We ran rev-vdW-DF2 on the reaction N2H4* → 2 NH2* on Mo(110) precovered with 1.7 PhEt per nm² (1.75 nm² cell, PhEt: ethylbenzene) (remark: this method missed its lab check on clean surfaces' barriers; the search may have missed a lower arrangement of the layer; the clean surface's cell may differ in width) and found that its energy of the transition state less that on the clean surface, both relative to the gas is 0.45 eV.
When the reaction Ru(tmm)(CO)3* → Ru(CH2C(CH)CH2)(CO)3* + H* on Ru(0001) precovered with 3.1 tmm per nm² (1.59 nm² cell, tmm: trimethylenemethane) is calculated with rev-vdW-DF2 (remark: this method missed its lab check on clean surfaces' barriers; it binds differently on the clean surface), the energy of the transition state less that on the clean surface, both relative to the gas is 3.62 eV.
When the reaction Ir(MeCp)(cod)* → Ir(cyclo[CCH2CH2CHCHCH2CH2CH])(MeCp)* + H* on Ir(111) precovered with 0.6 (MeCp) per nm² (1.61 nm² cell, cod: 1,5-cyclooctadiene) is calculated with r2SCAN+rVV10//rev-vdW-DF2 (remark: the same calculation in rev-vdW-DF2 missed its lab check on clean surfaces' barriers; it binds differently on the clean surface; the clean surface's value is doubtful), the energy of the transition state less that on the clean surface, both relative to the gas is 0.39 eV.
When the reaction MoF6* + H* → MoF5* + HF* on Si-terminated tetragonal MoSi2(112) precovered with 7.3 H per nm² (surface cell area 1.24 nm²) is calculated with r2SCAN+rVV10//rev-vdW-DF2 (remark: the same calculation in rev-vdW-DF2 missed its lab check on clean surfaces' barriers; a lower path, on which other bonds change too, may exist; the clean surface's value is doubtful; it binds differently on the clean surface), the energy of the transition state less that on the clean surface, both relative to the gas is 0.92 eV.
We ran optB88-vdW//rev-vdW-DF2 on the reaction Rh(cod)(Cp)* → Rh(Cp)* + cod* on Rh(111) precovered with 5.1 O per nm² (1.57 nm² cell, cod: 1,5-cyclooctadiene) (remark: the same calculation in rev-vdW-DF2 missed its lab check on clean surfaces' barriers; DFT didn't follow the whole path; the clean surface's value is doubtful) and found that its energy of the transition state less that on the clean surface, both relative to the gas is -0.17 eV.
When the reaction Ni(iPr-amd)2* → Ni(CH3CH(CH3)NC(CH3)NC(CH3)CH3)(iPr-amd)* + H* on Al/Ni-terminated NiAl(110) precovered with 12.2 Al per nm² (1.64 nm² cell, iPr-amd: N,N'-diisopropylacetamidinate) is calculated with r2SCAN+rVV10//rev-vdW-DF2 (remark: the same calculation in rev-vdW-DF2 missed its lab check on clean surfaces' barriers; the surface itself rearranges; the clean surface was searched harder than the layer), the energy of the transition state less that on the clean surface, both relative to the gas is -1.16 eV.
When the elementary step CH<sub>3</sub>CCHCCH<sub>3</sub>* → CH<sub>3</sub>CCHCCH<sub>2</sub>* + H* on the Al-terminated (001) surface of θ-phase CuAl<sub>2</sub> at a preadsorbed O coverage of 10.9 nm⁻² (surface cell area 1.46 nm²) is calculated with rev-vdW-DF2 (remark: this method missed its lab check on clean surfaces' barriers; the layer has a lower arrangement that the search missed; the barrier may be too high, as the path starts above the reactants' lowest state; the surface itself rearranges; the layer rearranges into a higher form than its reference, and a lower one may exist; may include a further rebuilding of the surface), the energy of the transition state less that on the clean surface, both relative to the gas is 1.40 eV.